Calculations on a GeSb₂Te₄(0001)/BaWO₄(101) stack with r²SCAN+rVV10 with HSE06 band edges yield a VBO (GeSb₂Te₄ − BaWO₄) of 2.45 eV and a CBO (GeSb₂Te₄ − BaWO₄) of -3.54 eV.
With r²SCAN+rVV10 with HSE06 band edges, we obtain for Fm-3m TiN(100) on R-3m Sr2NI(10-14) (remark: this method failed a lab check: a barrier's change between two metals on one substrate) an n-type SBH of 0.392 eV and a p-type SBH of 2.41 eV.